Simulation summary

L12 TiIr3 (Pm-3m) by the Boltzmann equation for a metal (r2SCAN, scaled by Ziman's formula, with PBEsol's spin-orbit correction) => electron-phonon resistivity at 77 K in the Ziman approximation 2.09 μΩ·cm
tetragonal SmSbTe (P4/nmm) by r2SCAN => cell volume per atom 29.4 Å^3/atom
monoclinic Er2Sc3S6 (C2/m) by r2SCAN (remark: 4f moments left out) => net magnetic moment μ 0.00 μB/atom
In2SiO5 (C2/c), (110) surface by r2SCAN => γ_surf 1.18 J/m2
monoclinic BaCaFeN2 (C2/m) by Boltzmann equation in r2SCAN => coherence fraction κ_C/(κ_P + κ_C) at 300 K from r2SCAN BTE calculations 1.91 %, mean phonon Γ/ω at 300 K (r2SCAN BTE) 1.87 %
SrCa(O2)2 (C2) by r2SCAN+rVV10 => formation enthalpy -2.18 eV atom⁻¹
warwickite MgGaO(BO3) by r2SCAN, of the electrons alone, at long wavelengths => birefringence Δn 0.038, optical refractive index 1.775
rhombohedral Y3ScS6 (R3), temperature: 300, mass of: Sc, mass: 114.8 by Boltzmann equation in r2SCAN, with Sc's mass set to 114.8 => wave-like tunneling fraction of the lattice thermal conductivity at 300 K from the Boltzmann transport equation in r2SCAN with the mass of one element altered 4.00 %, r2SCAN BTE 4ph share of heat-carrying phonon scattering at T = 300 K with mass substitution on one element 5.0 %, phonon mean free path at 50% cumulative lattice thermal conductivity at 300 K (BTE, r2SCAN, one element's mass changed) 64.1 nm, κ_L along a at 300 K (BTE, r2SCAN, one element's mass modified) 4.30 W/(m K), r2SCAN lattice thermal conductivity κ_lat in the b direction at 300 K from the Boltzmann transport equation with one element's mass altered 4.30 W/(m K), κ_L along c at 300 K (r2SCAN BTE, mass of one atomic species changed) 5.13 W/(m K)